{"compound": "otherwise H-covered Si(110)", "system": "band of the umbrella of SiH3 bonded to Ge (one mode per cell) at the reacting site after the step SiH4(g) → SiH3* + H* (at two bonded surface atoms (bare Ge and bare Ge)), 1.3 nm² cell", "method": "GGA-PBEsol", "remark": "not checked against measurements; the product may have lower forms; rough, from few k-points", "sum of the two in-plane components of the infrared intensity per cell [km/mol]": 160}
{"compound": "α-cristobalite SiO₂(101) with a single-silanol density of 4.9 nm⁻²", "system": "band of the bend of OH bonded to Si (mixed with the Si-O stretch of OH bonded to Si; 3 modes per cell) at the reacting site after the step O-H* + HfCl4 → O-HfCl3* + HCl, 1.6 nm² cell", "method": "GGA-PBEsol", "remark": "not checked against measurements; the product may have lower forms; less sure, as it couples to atoms that were held; rough, from few k-points", "sum of the two in-plane components of the infrared intensity per cell [km/mol]": 470}